Simulation summary

[PBEsol] β-SiC, Co replacing C (Co_C), spin-1/2 defect with net charge +2, off-site Co in a vacancy-interstitial-type geometry (remark: from a small supercell, whose images affect the defect strongly; the force constants are rough; sensitive to a small gap between the defect's levels): k_stretch(Co–C) for the 2 nearest C neighbouring Co or its starting site = 6.6 eV/Å², radial force constant for the 3rd shortest Co–C contact (counting C atoms neighbouring Co or its unrelaxed site) = 6.5 eV/Å², k_stretch(Co–Si) for the 3 nearest Si neighbouring Co or its starting site = 9.0 eV/Å², longitudinal spring constant between cobalt and its 4th nearest silicon atom among the neighbors of its relaxed and initial positions = 3.7 eV/Å², k_stretch(Co–Si) for the 5th–6th closest Si to Co among those adjacent to it or to its initial site = 2.8 eV/Å², longitudinal spring constant between cobalt and its 7th nearest silicon atom among the neighbors of its relaxed and initial positions = -0.2 eV/Å²